Simulation summary

[r²SCAN] O vacancy near the SiO2/Si0.5Ge0.5(001) interface, Si0.5Ge0.5 coherently strained to Si, within amorphous SiO2 at 4.2 Å from interface 1, bonded neighbors of site: 2 Si, EF − EV(Si0.5Ge0.5) = 0, vs. molecular O2 (remark: one site in one model; not checked against measurements): E_f (q = 0) = 5.52 eV
[HSE06] near-interfacial Al-site In in a heterostructure of amorphous Al2O3 on bixbyite-phase In2O3(001), 1.7 Å into the amorphous Al2O3 from interface 1, at a site bonded to 4 O, Fermi level at the VBM of bixbyite In2O3, against tetragonal In and fcc Al (remark: one site in one model; not converged with the cell's size; a hybrid's energy for a metal is a doubtful reference; not checked against measurements): E_f (q = 0) = 3.62 eV
[r²SCAN+rVV10//rev-vdW-DF2] adsorbed OC(O)CC(O)O on Ir(100) (remark: the same calculation in rev-vdW-DF2 missed its lab check): reaction energy to form it from the gases H2O, CH4 and H2 = 4.86 eV
[HISS] H_i near the nitrided SiO2/4H-SiC(11-20) interface, 2.3 Å into the amorphous SiO2 from interface 1, bonded to 1 N at charge +1, bonded to 1 Si at charge -1, Fermi level at the VBM of 4H-SiC, against H2 molecules (remark: one site in one model; not checked against measurements): E_f (q = 0) = 2.55 eV
[RPBE//rev-vdW-DF2] adsorbed CH3N(CH)CH2 on Al-terminated NiAl(100) (remark: the same calculation in rev-vdW-DF2 missed its lab check): reaction energy to form it from the gases CH4, NH3 and H2 = 3.05 eV
[r²SCAN+rVV10//rev-vdW-DF2] SiHCl2 adsorbed on Si-terminated Mo3Si(110) precovered with 17.7 Mo per nm², 1.35 nm² cell (remark: the same calculation in rev-vdW-DF2 missed its lab check on clean surfaces; an adsorbed state may be short-lived): reaction energy to form it from the gases HCl, SiH4 and H2 = -4.54 eV, ΔE_ads relative to the clean surface (positive = weaker adsorption) = -1.64 eV
[rev-vdW-DF2] C2 adsorbed on Al/Ru-terminated RuAl(110) (remark: this method missed its lab check): ΔEf [CH4(g)/H2(g) reference] = 3.23 eV
[HSE06] interstitial O in amorphous In2O3, at a site where it rests at charge 0 as a peroxide ion, with O bonded to In at 2.15 Å, In at 2.40 Å, and O bonded to In at 2.20 Å, In at 2.23 Å, In at 2.26 Å, Fermi level at the conduction band minimum, against ½O2 (remark: a learned potential made the glass; not checked against measurements, and a related check on crystals missed; one site in one model): E_f (q = -2) = -0.01 eV
[r²SCAN] germanium vacancy (V_Ge) in the vicinity of the Ge(001)-GeO2 interface, in Ge, d = 2.1 Å from interface 1, site CN = 4 (Ge), EF − EV(Ge) = 0, referenced to Ge (remark: one site in one model; includes a wider rearrangement of the stack; its rebonding leaves an atom further out short of a bond; not converged with the cell's size; not checked against measurements): E_f (q = -4) = 3.38 eV
[r²SCAN+rVV10//rev-vdW-DF2] Al(N(CH3)2)2 adsorbed on Al/Co-terminated CoAl(110) precovered with 14.3 Al per nm², 0.91 nm² cell (remark: the same calculation in rev-vdW-DF2 missed its lab check on clean surfaces; the slab's lower magnetic state isn't used): formation energy referenced to solid Al and gas-phase CH4, NH3 and H2 = 1.03 eV, ΔE_ads relative to the clean surface (positive = weaker adsorption) = -0.56 eV
[HSE06] extra O atom at an interstitial site near the amorphous HfO2/amorphous Al2O3 interface, 0.1 Å into the amorphous Al2O3 from interface 2, bonded to 1 Al + 2 Hf + 1 O at charge 0, bonded to 1 Al + 2 Hf at charge -2, Fermi level at the VBM of amorphous HfO2, against O2 molecules (remark: one site in one model; not checked against measurements): E_f (q = -2) = 4.29 eV
[rev-vdW-DF2] adsorbed CH2CH2OH on Mo(110) with preadsorbed (CH3)3CN at 2.9 per nm², slab cell with a surface area of 1.75 nm² (remark: this method missed its lab check on clean surfaces): reaction energy to form it from the gases CH4, H2O and H2 = 1.50 eV
[r²SCAN+rVV10//rev-vdW-DF2] adsorbed AlCl3I on the Al/Cu-terminated (001) facet of the η2 phase of CuAl (lattice parameters a > c > b) (remark: the same calculation in rev-vdW-DF2 missed its lab check; some starts fell apart, so it may be short-lived): formation energy referenced to solid Al and gas-phase HCl, HI and H2 = -7.07 eV
[HSE06] an O vacancy near the interface of amorphous ZrO2 on amorphous Al2O3, 0.6 Å into the amorphous ZrO2 from interface 1, at a site bonded to 3 Zr, Fermi level at the VBM of amorphous ZrO2, against O2 molecules (remark: one site in one model; not checked against measurements): E_f (q = 0) = 5.70 eV
[HSE06 (relaxed in HSE06)] an interstitial O2 molecule in amorphous In-Ga-Zn oxide (In:Ga:Zn = 2:1:2), at a site beside a void where it rests at charge 0 as a triplet O2 molecule, with O bonded to no metal, and O bonded to no metal, Fermi level at the conduction band minimum, against O2 gas (remark: a learned potential made the glass; not checked against measurements, and a related check on crystals missed; without dispersion; one site in one model): E_f (q = -1) = 0.87 eV, E_f (q = -2) = -0.20 eV
[r²SCAN] near-interface H interstitial at Al2SiO5 on GaN(0001), 5.0 Å into a-Al2SiO5 from interface 1, Ga-face GaN(0001)/a-Al2SiO5, bonded to 1 O for q = +1, to 1 Si for q = -1, EF = VBM of GaN, relative to H2 molecules (remark: one site in one model; the H stays a proton, with its electrons on the stack's own atoms; not checked against measurements): E_f (q = 0) = 2.06 eV